## lanarkite (Pb<sub>2</sub>SO<sub>5</sub>), under uniaxial strain of -3% in the [010] direction
MACE-MPA-0 (machine-learned potential) results
total energy per atom referenced to zero strain: 2.560 meV/atom
uniaxial stress (tension positive): -1.646 GPa

## InAlN2 (P3m1)
CHGNet 0.3.0+D3(BJ) (machine-learned potential) results
remark: without LO-TO splitting
top zone-centre optical mode: 666 1/cm

## tetragonal HfSnSe<sub>4</sub> (P-4m2)
revTPSS results
density of states within about 0.2 eV of the Fermi energy: 0.175 states/eV per atom

## monoclinic CuNbO<sub>2</sub>S (Cc)
GGA-PBEsol results
cell volume per atom: 13.2 Å^3/atom